gas-phase dissociative ionization e⁻ + TeMe(NiPr2) → TeMe⁺ + NiPr2 + 2 e⁻ by CCSD(T)//ωB97X-D3(BJ) (remark: not checked against measurements) → 0 K thermochemical limit for the reaction 10.06 eV
OH-terminated anatase TiO$_2$(001) (4.7 terminal OH nm⁻²), O atom (bonded to H and C; donating an H bond to O) of intact adsorbed EtCOOH, surface concentration Γ = 0.78 nm⁻² by HSE06 ΔSCF on r²SCAN+rVV10 geometries (remark: the real surface's full reconstruction is left out) → O 1s binding energy (referenced to the vacuum level of the adsorbate-free surface, calibrated to one measured line) 538.52 eV, O 1s CLS relative to the substrate component 2.76 eV
homogeneous gas reaction in which In(CH$_3$)$_3$ and SiF$_4$ swap ligands to yield In(CH$_3$)$_2$F and SiF$_3$CH$_3$ by r²SCAN-D4//ωB97X-D3(BJ) (remark: not checked against measurements) → molar reaction enthalpy Δ$_r$H at T = 298 K 4.5 kJ/mol
vanadium monocarbide (#225), tensile axis ∥ [100], all other σ$_{ij}$ = 0 by DFT-r2SCAN → energy relative to the unstrained structure at 1% tensile strain 1.6 meV/atom, energy relative to the unstrained structure at 2.5% tensile strain 9.6 meV/atom
amorphous Ga-Zn oxide (Ga:Zn = 1:1), O atom (bonded to 1 Ga and 3 Zn; 3.71 Å from the defect) at an O vacancy (charge +2; the missing O was bonded to 2 Ga and 1 Zn; nearest metals Ga at 1.9 Å, Zn at 2.0 Å, Ga at 2.7 Å, Ga at 3.3 Å and Zn at 3.4 Å) by HSE06 on r²SCAN geometries (remark: such values missed their lab check; a learned potential made the glass) → C_Q(¹⁷O) 3.27 MHz
vitreous Sc$_2$O$_3$, one Ne atom, at one cell's bottleneck, in a ring of 3 Sc and 3 O atoms, centred 1.8 Å from the nearest atom of the undisturbed glass, closest contact Ne to O 2.15 Å by PBE0-D3(BJ) on r²SCAN+rVV10 geometries (remark: not checked against measurements; a learned potential made the glass) → activation energy of permeability (peak of the lowest-barrier path across the glass, gas-phase reference) 3.03 eV, migration barrier from the lowest-energy site to the highest saddle point on the most favorable path through the glass 1.84 eV
tantalum arsenide (#109), unsupported 1.17-nm-thick nanosheet with (001) faces, made, 8-atomic-layer slab, asymmetric termination, ordered H adsorption on the Ta-terminated top side at a coverage of 8.4 × 10¹⁴ atoms/cm² by PBEsol + non-self-consistent spin-orbit coupling on rescaled r²SCAN geometries → electronic density of states D(E$_F$) per atom of the conducting material 0.516 states/(eV atom)
a-InZnO (In:Zn = 1:3), O atom (neighbours Zn at 1.98 Å (which has 4 O), Zn at 2.05 Å (4 O), In at 2.09 Å (4 O), In at 2.25 Å (6 O); 1.72 Å from the defect) at an O vacancy holding one H (charge 0; as H on metal; the missing O was bonded to 2 In and 2 Zn; nearest metals In at 2.0 Å, Zn at 2.1 Å, Zn at 2.3 Å, In at 2.6 Å and Zn at 2.7 Å) by LAK on r²SCAN geometries (remark: not checked against measurements; a learned potential made the glass; it may ionize in a larger cell; this form is never the stable one in HSE06) → ¹⁷O Fermi contact term -64.9 MHz, principal ¹⁷O hyperfine coupling constant of smallest magnitude -54.9 MHz, ¹⁷O HFC tensor principal value of intermediate magnitude -55.4 MHz, principal value of A(¹⁷O) with the largest magnitude -84.5 MHz